Simulation summary

La(CN2)Cl (P21/m), Cl on N's site, site 2e at 0.12 0.25 0.88 by r2SCAN with HSE06 band edges (remark: further charges may be stable) => zero phonon line (hole capture at charge -2) 3.23 eV, relaxation energy (hole capture at charge -2) 0.80 eV, mean phonon energy (hole capture at charge -2) 102 meV, classical barrier to nonradiative capture (hole capture at charge -2) 1.85 eV, emission peak if radiative (hole capture at charge -2) 2.43 eV, emission width at 300 K (hole capture at charge -2) 0.69 eV
cubic SrTiO₃ (Pm3̄m), point defect Tiᵢ by DD-RSH-CAM (remark: The perfect crystal gains by a distortion that a defect or a carrier set off in the larger supercell, so it is probably unstable at 0 K, and these numbers are for the undistorted form) => zero phonon line (hole capture at charge +3) 2.83 eV, relaxation energy (hole capture at charge +3) 2.06 eV, mean phonon energy (hole capture at charge +3) 41 meV, lower bound on the Huang Rhys factor (hole capture at charge +3) 50.5, classical barrier to nonradiative capture (hole capture at charge +3) 0.07 eV
SrVO2(SeO3)F (Pbca), Mo on V's site by r2SCAN with HSE06 band edges => zero phonon line (hole capture at charge 0) 2.89 eV, relaxation energy (hole capture at charge 0) 1.14 eV, mean phonon energy (hole capture at charge 0) 67 meV, lower bound on the Huang Rhys factor (hole capture at charge 0) 16.9, classical barrier to nonradiative capture (hole capture at charge 0) 0.67 eV, emission peak if radiative (hole capture at charge 0) 1.75 eV
MgBe₂Te₃ (Cc), point defect F_Te, Wyckoff position 4a (0.36, 0.4, 0.1) by r2SCAN+rVV10 with HSE06 band edges => zero phonon line (hole capture at charge -1) 1.75 eV, relaxation energy (hole capture at charge -1) 0.84 eV, mean phonon energy (hole capture at charge -1) 31 meV, lower bound on the Huang Rhys factor (hole capture at charge -1) 27.3, classical barrier to nonradiative capture (hole capture at charge -1) 0.25 eV, emission peak if radiative (hole capture at charge -1) 0.91 eV
AuAsO₄ (C2/c), point defect Mo_As by r2SCAN with HSE06 band edges => zero phonon line (hole capture at charge 0) 2.08 eV, relaxation energy (hole capture at charge 0) 0.28 eV, mean phonon energy (hole capture at charge 0) 80 meV, lower bound on the Huang Rhys factor (hole capture at charge 0) 3.5, classical barrier to nonradiative capture (hole capture at charge 0) 2.84 eV, emission peak if radiative (hole capture at charge 0) 1.80 eV
Pd₃P₂S₈ (P3̄m1), point defect Cuᵢ by r2SCAN+rVV10 with HSE06 band edges => zero phonon line (hole capture at charge 0) 1.97 eV, relaxation energy (hole capture at charge 0) 0.10 eV, mean phonon energy (hole capture at charge 0) 37 meV, lower bound on the Huang Rhys factor (hole capture at charge 0) 2.8, classical barrier to nonradiative capture (hole capture at charge 0) 8.46 eV, emission peak if radiative (hole capture at charge 0) 1.87 eV
Ni2Sc2O7 (Fd-3m), O vacancy, site 48f at 0.34 0.12 0.12 by r2SCAN with HSE06 band edges => zero phonon line (electron capture at charge +2) 1.04 eV, relaxation energy (electron capture at charge +2) 0.17 eV, mean phonon energy (electron capture at charge +2) 57 meV, lower bound on the Huang Rhys factor (electron capture at charge +2) 3.0, classical barrier to nonradiative capture (electron capture at charge +2) 1.09 eV, emission peak if radiative (electron capture at charge +2) 0.87 eV
GeAs₂Te₄ (R3̄m), point defect V_Te, Wyckoff position 6c at (0, 0, 0.13) by r2SCAN+rVV10 with HSE06 band edges (remark: further charges may be stable) => zero phonon line (electron capture at charge +1) 0.24 eV, relaxation energy (electron capture at charge +1) 0.14 eV, mean phonon energy (electron capture at charge +1) 15 meV, classical barrier to nonradiative capture (electron capture at charge +1) 0.02 eV
zircon-type ScVO4 (I41/amd), Cl on O's site by HSE06 (remark: further charges may be stable) => zero phonon line (hole capture at charge 0) 2.83 eV, relaxation energy (hole capture at charge 0) 1.13 eV, mean phonon energy (hole capture at charge 0) 78 meV, lower bound on the Huang Rhys factor (hole capture at charge 0) 14.6, classical barrier to nonradiative capture (hole capture at charge 0) 0.63 eV, emission peak if radiative (hole capture at charge 0) 1.69 eV
KNaTe (Pnma), F on Te's site by r2SCAN+rVV10 with HSE06 band edges => zero phonon line (hole capture at charge 0) 2.04 eV, relaxation energy (hole capture at charge 0) 0.57 eV, mean phonon energy (hole capture at charge 0) 21 meV, lower bound on the Huang Rhys factor (hole capture at charge 0) 26.8, classical barrier to nonradiative capture (hole capture at charge 0) 0.95 eV, emission peak if radiative (hole capture at charge 0) 1.47 eV
In₂Se₃ (Cc), point defect Se_In, Wyckoff position 4a (0.03, 0.26, 0.5) by r2SCAN+rVV10 with HSE06 band edges (remark: further charges may be stable) => zero phonon line (electron capture at charge 0) 0.81 eV, relaxation energy (electron capture at charge 0) 0.50 eV, mean phonon energy (electron capture at charge 0) 19 meV, lower bound on the Huang Rhys factor (electron capture at charge 0) 26.6, classical barrier to nonradiative capture (electron capture at charge 0) 0.05 eV
monoclinic ZrO2 (P21/c), interstitial K by r2SCAN with HSE06 band edges (remark: further charges may be stable) => zero phonon line (hole capture at charge 0) 4.47 eV, relaxation energy (hole capture at charge 0) 0.59 eV, mean phonon energy (hole capture at charge 0) 71 meV, lower bound on the Huang Rhys factor (hole capture at charge 0) 8.3, classical barrier to nonradiative capture (hole capture at charge 0) 6.42 eV, emission peak if radiative (hole capture at charge 0) 3.88 eV
beta-Si₃N₄, point defect Mg_Si by HSE06 (remark: further charges may be stable) => zero phonon line (electron capture at charge -1) 4.31 eV, relaxation energy (electron capture at charge -1) 0.89 eV, mean phonon energy (electron capture at charge -1) 92 meV, lower bound on the Huang Rhys factor (electron capture at charge -1) 9.7, classical barrier to nonradiative capture (electron capture at charge -1) 3.28 eV, emission peak if radiative (electron capture at charge -1) 3.42 eV
beta-GaS (P6₃/mmc), point defect Br_S by r2SCAN+rVV10 with HSE06 band edges => zero phonon line (hole capture at charge 0) 1.65 eV, relaxation energy (hole capture at charge 0) 0.64 eV, mean phonon energy (hole capture at charge 0) 21 meV, lower bound on the Huang Rhys factor (hole capture at charge 0) 30.4, classical barrier to nonradiative capture (hole capture at charge 0) 0.40 eV, emission peak if radiative (hole capture at charge 0) 1.01 eV
Cu₂P₇ (C2/m), point defect Se_P, Wyckoff 8j, x = 0.12, y = 0.34, z = 0.17 by r2SCAN with HSE06 band edges => zero phonon line (electron capture at charge +1) 0.81 eV, relaxation energy (electron capture at charge +1) 0.58 eV, mean phonon energy (electron capture at charge +1) 21 meV, lower bound on the Huang Rhys factor (electron capture at charge +1) 27.0, classical barrier to nonradiative capture (electron capture at charge +1) 0.02 eV
trigonal LiNbO₃, point defect Nbᵢ by HSE06 (remark: further charges may be stable) => zero phonon line (hole capture at charge +4) 3.58 eV, relaxation energy (hole capture at charge +4) 0.99 eV, mean phonon energy (hole capture at charge +4) 75 meV, lower bound on the Huang Rhys factor (hole capture at charge +4) 13.2, classical barrier to nonradiative capture (hole capture at charge +4) 1.70 eV, emission peak if radiative (hole capture at charge +4) 2.59 eV